First-principles data

## In,Ta-codoped polar orthorhombic HfO$_{2}$ (Pca2₁) with 12.5% In and 12.5% Ta on the cation sites, stress-free, one SQS (Hf$_{24}$In$_{4}$Ta$_{4}$O$_{64}$), homogeneous switching, polar layers become spacers and spacers become polar
r²SCAN results
remark: not checked against measurements
ferroelectric switching energy barrier: 34.9 meV per formula unit
ΔE(reversed − initial), same dopant site occupancy: 0.1 meV per formula unit
½ΔP on switching, c-axis component: 50.9 μC cm⁻²

## La,Ge-codoped t-ZrO$_{2}$ (P42/nmc) with 12.5% La and 6.25% Ge on the cation sublattice and 3.12% of O sites vacant for charge compensation, no applied stress, one SQS realization with cell contents Zr$_{26}$La$_{4}$Ge$_{2}$O$_{62}$
HSE06 on r²SCAN+rVV10 geometries results
remark: not checked against measurements; the tetragonal cell is distorted, and is tetragonal only on average
computed band-gap energy (counting any defect levels): 5.4 eV

## reduced-density amorphous InGaZnO$_{4}$ (ρ = 5.53 g cm⁻³), In atom (bonded to 5 O; 3.46 Å from the defect) at interstitial H (charge -1; as H on metal; nearest metals In at 1.8 Å, In at 2.1 Å, Zn at 2.9 Å, In at 3.4 Å and In at 3.5 Å)
r²SCAN results
remark: such values missed their lab check, which had only other elements; a learned potential made the glass; usually not the lowest form at this charge
¹¹⁵In C_Q: -131 MHz
electric field gradient asymmetry parameter: 0.55

## gaseous Sn(SiH3)3, name: tris(silyl)tin
ωB97M-V//ωB97X-D3(BJ) results
Sn(5p) character of the hole left by vertical ionisation: 75 %
H(1s) character of the hole left by vertical ionisation: 10 %
Sn(5s) character of the hole left by vertical ionisation: 6 %
Si(3p) character of the hole left by vertical ionisation: 5 %
hole-orbital RMS radius (vertical ionisation): 2.0 Å

## clean ($\bar{1}$11)-oriented monoclinic ZrO$_{2}$ surface, surface Zr atom (bonded to 6 O, and to N of the adsorbate; 0.9 Å below the adsorbate-free surface's top heavy atom; one of 3 alike) beside reacted Zr(NMe2)4 (split into C6H18N3Zr (on O and Zr) and C2H6N (on Zr)), adsorbed at an areal density of 0.75/nm²
HSE06 ΔSCF on r²SCAN+rVV10 geometries results
remark: its lab check passed, but had no case like this; other products may be lower; less sure for a transition metal in a compound
Zr 3d5/2 binding energy shift relative to the substrate peak: -0.16 eV

## 2H-tungsten diselenide (P6$_{3}$/mmc), complex of a Cl-for-Se substitution and H at an interstitial site, 2H polytype, at the measured lattice, charge 0, atom: Cl with 2 W at 2.54 Å and 2 Se at 2.93 Å, part of the defect
PBEsol ΔSCF on r²SCAN geometries results
remark: such values missed their lab check, which had only other elements
Cl 2p core-level binding energy shift relative to substitutional Cl on the Se site in charge state +1: -1.95 eV

## clean Cu(111), I atom (bonded to 3 Cu of the surface) of reacted HI (split into I (on Cu) and H (on Cu)), adsorbed at an areal density of 1.14/nm²
PBEsol ΔSCF on r²SCAN+rVV10 geometries results
remark: not checked against measurements; other products may be lower
I 3d5/2 binding energy shift relative to I bonded to H in gas-phase HI (work function of the adsorbate-free surface added): -3.19 eV

## *Al(CH$_{3}$)Cl$_{2}$ → *Al(CH$_{3}$)Cl + *Cl over Rh(111)
harmonic transition-state theory on r²SCAN+rVV10//rev-vdW-DF2 results
remark: the same calculation in rev-vdW-DF2 missed its lab check on barriers; the slab's lower magnetic state isn't used
log10 k$_{fwd}$ (s⁻¹) at 200 °C: 11.9
log10 k$_{fwd}$ (s⁻¹) at 300 °C: 12.0
log10 k$_{fwd}$ (s⁻¹) at 400 °C: 12.1
log₁₀(k_−1/s⁻¹), reverse step, per site with θ = 1 for each reacting adsorbate, T = 300 °C: 9.9
reactive sticking coefficient at 300 °C (log10): 0.0